Simulation summary

RbTaF6 in Fm-3m, #225, under uniaxial strain of +3% in the [111] direction, other dimensions fixed by DFT (r2SCAN) (remark: without LO-TO splitting) -> highest zone-center phonon 688 cm-1
AlNiP in P-6m2, #187, lattice parameters set to MgNiP values by SevenNet-0 (machine-learned potential) (remark: without LO-TO splitting) -> highest zone-center phonon 379 cm-1
KLi2VO4 in I-42m, #121 by SOGGA11 (remark: doubtful: it relaxed to a cell whose proportions differ from the given one's by over 8%; without LO-TO splitting) -> highest zone-center phonon 788 cm-1
Li2GaAlSe2S2 in C2, #5, lattice parameters set to Li2InAlSe2S2 values by DFT (r2SCAN) (remark: without LO-TO splitting) -> highest zone-center phonon 409 cm-1
Ga3BNAs3 in Amm2, #38 by DFT-PBEsol (remark: without LO-TO splitting) -> highest zone-center phonon 671 cm-1
Y2PtCu in P4/mmm, #123 by PET-MAD-S 1.6 (machine-learned potential) (remark: without LO-TO splitting) -> highest zone-center phonon 176 cm-1
SnGeSi2O8 in P2/m, #10 by PET-OMAD-S (machine-learned potential) (remark: without LO-TO splitting) -> highest zone-center phonon 893 cm-1
Rb2GaF5 in P4/mmm, on the lattice of K2GaF5 by DFT (r2SCAN) (remark: without LO-TO splitting) -> highest zone-center phonon 540 cm-1
Cu5SbTe2 in I4/mmm, #139 by DFT (LDA) (remark: without LO-TO splitting) -> highest zone-center phonon 206 cm-1
Cu3Au-type Pt3Sn, under biaxial strain of +1% in the (111) plane by MACE-MPA-0 (machine-learned potential) (remark: without LO-TO splitting) -> highest zone-center phonon 158 cm-1
YRhH6 in R-3m, #166 by DFT-PBEsol (remark: without LO-TO splitting) -> highest zone-center phonon 2001 cm-1
Ti5Ru in Cmmm, #65 by DFT (r2SCAN) (remark: without LO-TO splitting) -> highest zone-center phonon 264 cm-1
Mg3Zn4S7 in R3m, #160 by DFT (r2SCAN) (remark: without LO-TO splitting) -> highest zone-center phonon 425 cm-1
Y2NBi in P4/nmm, #129 by PET-MAD-S 1.6 (machine-learned potential) (remark: without LO-TO splitting) -> highest zone-center phonon 501 cm-1
Mo2SSeTe2 in Pm, #6 by r2SCAN+rVV10 (remark: without LO-TO splitting) -> highest zone-center phonon 417 cm-1
MoCl3 in R-3c by hybrid DFT (HSE06) (remark: not the ground state; without LO-TO splitting) -> highest zone-center phonon 333 cm-1
MgCd3S3Se in P3m1, #156, under biaxial strain of +2.4% in the (0001) plane by DFT (r2SCAN) (remark: without LO-TO splitting) -> highest zone-center phonon 312 cm-1
BaAgZn2Ga in Imm2, #44, at 4 GPa by DFT (r2SCAN) (remark: without LO-TO splitting) -> highest zone-center phonon 191 cm-1
Sr2BiTaO6 in Fm-3m, #225 by PET-OMat-S (machine-learned potential) (remark: without LO-TO splitting) -> highest zone-center phonon 813 cm-1
NbRhPb in F-43m, #216 by PET-OMAD-S (machine-learned potential) (remark: without LO-TO splitting) -> highest zone-center phonon 203 cm-1
KSnAs in R3m by DFT-PBEsol (remark: without LO-TO splitting) -> highest zone-center phonon 216 cm-1
ScZrP2 in P4/mmm, #123 by SevenNet-0 (machine-learned potential) (remark: without LO-TO splitting) -> highest zone-center phonon 310 cm-1
P2Se in P21/m, #11, under biaxial strain of +1.5% in the (001) plane by PET-MAD-S 1.6+D3(BJ) (machine-learned potential) (remark: without LO-TO splitting) -> highest zone-center phonon 417 cm-1
Cd4STe3 in Amm2 by hybrid DFT (HSE06) (remark: without LO-TO splitting) -> highest zone-center phonon 238 cm-1
Pt6AlGe in I-42m, #121 by DFT-PBEsol (remark: without LO-TO splitting) -> highest zone-center phonon 309 cm-1
La2AsO2 in I4/mmm, #139, lattice parameters set to Y2AsO2 values by SevenNet-l3i5 (machine-learned potential) (remark: without LO-TO splitting) -> highest zone-center phonon 499 cm-1
Ba2CrVSO5 in I4mm by DFT (r2SCAN) (remark: not the ground state; without LO-TO splitting) -> highest zone-center phonon 624 cm-1
Ba2AgCuAs2 in P-6m2, #187 by hybrid DFT (HSE06) (remark: without LO-TO splitting) -> highest zone-center phonon 182 cm-1
MgZn4SSe4 in R3m, #160, at 3 GPa by DFT (r2SCAN) (remark: without LO-TO splitting) -> highest zone-center phonon 359 cm-1
SrMgTl2Cl6 in R-3 by DFT-PBEsol (remark: without LO-TO splitting) -> highest zone-center phonon 265 cm-1
TiAl2 in Cmmm, -3% biaxial strain in the (100) plane by hybrid DFT (HSE06) (remark: without LO-TO splitting) -> highest zone-center phonon 390 cm-1
Ga3AlP2As2 in Amm2, #38 by DFT (r2SCAN) (remark: without LO-TO splitting) -> highest zone-center phonon 430 cm-1